Au2CaIn2 (I4/mmm) by WC => average DOS within approximately ±0.2 eV of the Fermi level 0.482 states/eV per atom
(11-20) Cu3Ni2Pt surface (P3m1), film 3.9 angstroms in thickness by r2SCAN => average DOS within approximately ±0.2 eV of the Fermi level 0.684 states/eV per atom, degree of spin polarisation around EF -49.00 %, highest spin moment of any atom 1.001 Bohr magnetons
NiPtW (I4mm) by vdW-DF3-opt2 => average DOS within approximately ±0.2 eV of the Fermi level 0.854 states/eV per atom, Fermi velocity averaged over the Fermi surface 3.902 10⁵ m/s
(311) L12 Cu3Pd surface (Pm-3m), film 4.4 angstroms in thickness by PBEsol (remark: doubtful) => average DOS within approximately ±0.2 eV of the Fermi level 0.299 states/eV per atom
(110) In3Pt2Sr surface (Cmcm), film 13.5 angstroms in thickness by SG4 => average DOS within approximately ±0.2 eV of the Fermi level 0.515 states/eV per atom
(10-10) InNi2Y surface (P63/mmc), film 3.8 angstroms in thickness by LDA => average DOS within approximately ±0.2 eV of the Fermi level 0.724 states/eV per atom
LaGaAl3 (I4mm) by PBEsol => average DOS within approximately ±0.2 eV of the Fermi level 0.489 states/eV per atom, shear modulus (VRH average) 33.76 GPa, Hill-averaged Young's modulus 88.33 GPa, C11 105.3 GPa, C12 62.92 GPa, C13 58.30 GPa
Zr3As2 (Pnma), (001) surface, 10.1 Å film by HSE06 => average DOS within approximately ±0.2 eV of the Fermi level 0.502 states/eV per atom